Simulation summary

We ran rev-vdW-DF2 on monoclinic Ag1 Ca1 Cl1 Te1 [C2/m, no. 12] and found that its volume per atom is 26 Å³/atom. We ran r²SCAN on orthorhombic Al4 As3 Ga1 P2 [Imm2, no. 44] and found that its volume per atom is 22 Å³/atom. When tetragonal Hf2 Ru1 [P4/mmm, no. 123] is calculated with PET-OMat-S (machine-learned potential), the formation enthalpy is -0.5 eV/atom. We ran mBEEF on Hf substituting for Ca in CaCuPtGe2 [I-4m2] (1 in 5) and found that its average DOS within approximately ±0.4 eV of the Fermi level is 0.413 states/eV per atom. When B substituting for C (next to 4 Si) in trigonal C3 Si2 W1 [P3m1, no. 156] (site fraction 1/12) is calculated with HSE06 (remark: doubtful: it includes the strain energy of another functional's geometry), the energy of substitution is 1.5 eV. When the (010) facet of monoclinic Br2 Ca1 H2 O2 Pb1 [Cm, no. 8] (5.8 Å thick film) is calculated with HSE06, the γ$_{surf}$ is 0.3 J/m2. We ran rVV10 on a sheet of orthorhombic As1 Cu1 Se2 [Pnma, no. 62] (1-layer-thick film) and found that its ionization energy is 4.6 eV. When tetragonal Ni1 Pt4 V5 [P4/mmm, no. 123] is calculated with HSE06 (remark: doubtful: it includes the strain energy of another functional's geometry), the formation enthalpy is -0.5 eV/atom. When monoclinic C1 N2 Zr8 [C2/m, no. 12] is calculated with PBEsol, the volume per atom is 17 Å³/atom. When the (010) facet of monoclinic Ge4 Ni2 Zr3 [C2/m, no. 12] (6.0 Å thick film) is calculated with HSE06, the workfunction is 4.3 eV. When tetragonal Cl1 N1 U1 [P4/nmm, no. 129] is calculated with optPBE-vdW (remark: doubtful), the average DOS within approximately ±0.4 eV of the Fermi level is 1.442 states/eV per atom and the near-E$_{F}$ spin polarization is 95.62 %. When the (010) facet of monoclinic Cl2 K1 [C2/m, no. 12] (8.6 Å thick film) is calculated with r²SCAN, the conduction band minimum below the vacuum level is 4.1 eV.